Simulation summary

Formula; Symmetry; Theory; Remark; Energy of mixing ΔE_mix (reference states: YPtSb and ScPtSb, both in space group F-43m) [meV per atom]
YScPt2Sb2; P-4m2, no. 115; r²SCAN; doubtful: it includes the strain energy of another functional's geometry; 10.70